DFT results

According to PBEsol, NbOF2 in P4/mmm has a volume of 15.6 Å³ per atom. At the r²SCAN level, BiZnCsBr6 in P-31c, no. 163 shows a hole mass (harmonic mean over directions) of 4.888 m_e.